DFT results

HfZrO4 in Pc, Ga on Hf's site next to a vacancy of O, on the O site with 2 Hf + 1 Zr neighbours at a mean 2.11 Å, net spin 1 μB at charge 0 and 0 μB at charge -1; hybrid DFT (HSE06) (remark: one charge is never the lowest (negative U); the host also self-traps holes; such energies were too low in their lab check); vertical emission energy for radiative capture of a hole by the defect in charge state -1: 1.62 eV; vertical excitation energy from the VBM to the defect level, initial charge state 0: 4.93 eV
monoclinic ZrO2 in P21/c, Ir on Zr's site, net spin 3 μB at charge +2 and 2 μB at charge +1; HISS (remark: the spin is unsure; the host also self-traps holes; such values missed their lab check); vertical emission energy for radiative capture of a hole by the defect in charge state +1: 0.44 eV; vertical excitation energy from the VBM to the defect level, initial charge state +2: 2.29 eV
alpha-aluminum oxide in R-3c, #167, C substituting for O, total magnetization (μB): 0 for q = +6, 1 for q = +5, metastable minimum for q = +6; hybrid DFT (HSE06) (remark: it has rearranged away from the named sites; one charge is never the lowest (negative U); the same atoms are lower as another defect; an unsure charge correction; such energies were too low in their lab check); vertical optical emission energy, conduction band to defect, charge +6 before capture: 4.58 eV; vertical excitation energy from the VBM to the defect level, initial charge state +6: 3.53 eV
bixbyite yttria, vanadium substituting for Y, Y site type: 6 × O at mean 2.28 Å, spin polarization 0 μB at q = +2 and 1 μB at q = +1; HISS (remark: the host also self-traps holes; such values missed their lab check); vertical emission energy for radiative capture of a hole by the defect in charge state +1: 0.60 eV; vertical excitation energy from the VBM to the defect level, initial charge state +2: 3.57 eV
monoclinic HfO2 in P21/c, Sc on Hf's site next to interstitial Cu, net spin 0 μB at charge +2 and 1 μB at charge +1; HISS (remark: such values missed their lab check); vertical optical emission energy, conduction band to defect, charge +2 before capture: 4.16 eV; E_abs for electron photoemission to the conduction band from q = +1 (vertical): 6.55 eV
beta-gallium(III) oxide, Li-vacancy pair (Li_{Ga}–V_{O}), CN(Ga site) = 4 O at 1.84 Å on average, CN(O site) = 3 Ga at 1.91 Å on average, total moment 2 μ_B in the +2 charge state and 1 μ_B in the +1 charge state; DD-r²SCAN (remark: such values missed their lab check); vertical optical emission energy, conduction band to defect, charge +2 before capture: 2.66 eV; E_abs for electron photoemission to the conduction band from q = +1 (vertical): 5.43 eV
rutile germania, Cr substituting for Ge, net spin moment: 1 μB for charge +1, 2 μB for charge 0; hybrid DFT (HSE06) (remark: such energies were too low in their lab check); vertical optical emission energy, conduction band to defect, charge +1 before capture: 2.78 eV; vertical excitation energy from the VBM to the defect level, initial charge state +1: 0.99 eV
c-indium(III) oxide, Cd substituting for In, In site type: 6 × O at mean 2.19 Å, spin polarization 2 μB at q = +1 and 1 μB at q = 0; HISS (remark: the same atoms are lower as another defect; such values missed their lab check); vertical optical emission energy, conduction band to defect, charge +1 before capture: 1.47 eV
α-quartz SiO2 in P3221, Al on Si's site next to interstitial H, net spin 1 μB at charge -1 and 0 μB at charge -2; DD-r²SCAN (remark: one charge is never the lowest (negative U); the pair isn't bound at some charges; such values missed their lab check); vertical optical emission energy, conduction band to defect, charge -1 before capture: 0.16 eV; E_abs for electron photoemission to the conduction band from q = -2 (vertical): 5.63 eV; vertical emission energy for radiative capture of a hole by the defect in charge state -2: 4.95 eV; vertical excitation energy from the VBM to the defect level, initial charge state -1: 10.42 eV
sphalerite (zinc sulphide), N substituting for S, net spin moment: 0 μB for charge +1, 1 μB for charge 0; HISS (remark: it has rearranged away from the named sites; a lower electronic state was found; such values missed their lab check); vertical optical emission energy, conduction band to defect, charge +1 before capture: 0.08 eV; vertical excitation energy from the VBM to the defect level, initial charge state +1: 3.84 eV
wurtzite aluminum nitride in P63mc, #186, Sb substituting for N, net spin moment: 0 μB for charge +6, 1 μB for charge +5; hybrid DFT (HSE06) (remark: one charge is never the lowest (negative U); an unsure charge correction; such energies were too low in their lab check); vertical optical emission energy, conduction band to defect, charge +6 before capture: 3.66 eV; vertical excitation energy from the VBM to the defect level, initial charge state +6: 1.93 eV
4H-silicon carbide in P63mc, #186, Zn substituting for Si, hexagonal Si site, net spin 2 μB at charge 0 and 1 μB at charge -1, metastable configuration at charges 0 and -1; DFT (r2SCAN) (remark: the spin is unsure; such energies were too low in their lab check); vertical optical emission energy, conduction band to defect, charge 0 before capture: 1.91 eV; E_abs for electron photoemission to the conduction band from q = -1 (vertical): 2.31 eV; vertical emission energy for radiative capture of a hole by the defect in charge state -1: 0.29 eV; vertical excitation energy from the VBM to the defect level, initial charge state 0: 0.69 eV
hexagonal lanthana, Fe substituting for La, net spin moment: 6 μB for charge +1, 5 μB for charge 0; DFT (r2SCAN) (remark: the spin is unsure; such energies were too low in their lab check); vertical optical emission energy, conduction band to defect, charge +1 before capture: 3.29 eV
ZB gallium(III) arsenide, Zr substituting for Ga, net spin moment: 0 μB for charge +1, 1 μB for charge 0; HISS (remark: such values missed their lab check); vertical optical emission energy, conduction band to defect, charge +1 before capture: 0.51 eV; E_abs for electron photoemission to the conduction band from q = 0 (vertical): 0.71 eV; vertical emission energy for radiative capture of a hole by the defect in charge state 0: 1.00 eV; vertical excitation energy from the VBM to the defect level, initial charge state +1: 1.21 eV
anatase TiO2 in I41/amd, Al on Ti's site, net spin 2 μB at charge +1 and 1 μB at charge 0; HISS (remark: the same atoms are lower as another defect; such values missed their lab check); vertical optical emission energy, conduction band to defect, charge +1 before capture: 1.63 eV
beta-silicon nitride, H-H pair (H_{i}–H_{i}), total magnetization (μB): 1 for q = -1, 0 for q = -2, metastable minimum for q = -1; hybrid DFT (HSE06) (remark: one charge is never the lowest (negative U); the pair isn't bound at some charges; such energies were too low in their lab check); vertical optical emission energy, conduction band to defect, charge -1 before capture: 1.64 eV; E_abs for electron photoemission to the conduction band from q = -2 (vertical): 4.23 eV; vertical emission energy for radiative capture of a hole by the defect in charge state -2: 1.54 eV; vertical excitation energy from the VBM to the defect level, initial charge state -1: 4.12 eV
hafnon (hafnium orthosilicate), Si antisite on the Hf site, net spin moment: 1 μB for charge -1, 0 μB for charge -2; HISS (remark: such values missed their lab check); vertical optical emission energy, conduction band to defect, charge -1 before capture: 0.32 eV; E_abs for electron photoemission to the conduction band from q = -2 (vertical): 3.67 eV; vertical emission energy for radiative capture of a hole by the defect in charge state -2: 4.54 eV; vertical excitation energy from the VBM to the defect level, initial charge state -1: 7.89 eV
c-boron arsenide, Bi substituting for B, net spin moment: 1 μB for charge +1, 0 μB for charge 0; DD-r²SCAN (remark: such values missed their lab check); vertical optical emission energy, conduction band to defect, charge +1 before capture: 0.71 eV; E_abs for electron photoemission to the conduction band from q = 0 (vertical): 1.00 eV; vertical emission energy for radiative capture of a hole by the defect in charge state 0: 0.88 eV; vertical excitation energy from the VBM to the defect level, initial charge state +1: 1.17 eV
tetragonal STO, Al substituting for Ti, net spin moment: 2 μB for charge +1, 1 μB for charge 0; hybrid DFT (HSE06) (remark: one charge is never the lowest (negative U); depends on the cell's size; may include a distortion of the host itself; such energies were too low in their lab check); vertical optical emission energy, conduction band to defect, charge +1 before capture: 1.70 eV; vertical excitation energy from the VBM to the defect level, initial charge state +1: 1.65 eV
zinc-blende gallium(III) phosphide in F-43m, #216, Nb substituting for Ga, net spin moment: 1 μB for charge +1, 2 μB for charge 0; hybrid DFT (HSE06) (remark: such energies were too low in their lab check); vertical optical emission energy, conduction band to defect, charge +1 before capture: 1.61 eV; E_abs for electron photoemission to the conduction band from q = 0 (vertical): 1.86 eV; vertical emission energy for radiative capture of a hole by the defect in charge state 0: 0.40 eV; vertical excitation energy from the VBM to the defect level, initial charge state +1: 0.64 eV
InGaZnO4 in P2/m, Li on Zn's site next to N on O's site, with its cations ordered, on the O site with 2 Ga + 2 Zn neighbours at a mean 2.03 Å, net spin 0 μB at charge 0 and 1 μB at charge -1, in a metastable form at charge 0; hybrid DFT (HSE06) (remark: one charge is never the lowest (negative U); a lower electronic state was found; such energies were too low in their lab check); vertical optical emission energy, conduction band to defect, charge 0 before capture: 1.98 eV; vertical excitation energy from the VBM to the defect level, initial charge state 0: 1.04 eV
rock-salt magnesia, Au substituting for Mg, net spin moment: 2 μB for charge +1, 1 μB for charge 0; HISS (remark: the spin is unsure; such values missed their lab check); vertical optical emission energy, conduction band to defect, charge +1 before capture: 3.39 eV; E_abs for electron photoemission to the conduction band from q = 0 (vertical): 6.24 eV; vertical emission energy for radiative capture of a hole by the defect in charge state 0: 1.57 eV; vertical excitation energy from the VBM to the defect level, initial charge state +1: 4.42 eV
wurtzite gallium(III) nitride in P63mc, #186, Cd-vacancy pair (Cd_{Ga}–V_{Ga}), total magnetization (μB): 0 for q = 0, 1 for q = -1, metastable minimum for q = -1; HISS (remark: the same atoms are lower as another defect; a lower electronic state was found; such values missed their lab check); vertical optical emission energy, conduction band to defect, charge 0 before capture: 0.73 eV; E_abs for electron photoemission to the conduction band from q = -1 (vertical): 2.94 eV; vertical emission energy for radiative capture of a hole by the defect in charge state -1: 1.12 eV; vertical excitation energy from the VBM to the defect level, initial charge state 0: 3.33 eV
disilicon dinitride oxide (Si2N2O) in Cmc21, #36, P substituting for Si, net spin moment: 1 μB for charge 0, 0 μB for charge -1; hybrid DFT (HSE06) (remark: one charge is never the lowest (negative U); it has rearranged away from the named sites; such energies were too low in their lab check); vertical optical emission energy, conduction band to defect, charge 0 before capture: 0.27 eV; E_abs for electron photoemission to the conduction band from q = -1 (vertical): 5.22 eV; vertical emission energy for radiative capture of a hole by the defect in charge state -1: 1.38 eV; vertical excitation energy from the VBM to the defect level, initial charge state 0: 6.33 eV
C in Fd-3m, W on C's site, net spin 1 μB at charge -1 and 0 μB at charge -2, in a metastable form at charge -1; DFT (r2SCAN) (remark: such energies were too low in their lab check); vertical optical emission energy, conduction band to defect, charge -1 before capture: 1.19 eV; E_abs for electron photoemission to the conduction band from q = -2 (vertical): 1.84 eV; vertical emission energy for radiative capture of a hole by the defect in charge state -2: 2.52 eV; vertical excitation energy from the VBM to the defect level, initial charge state -1: 3.16 eV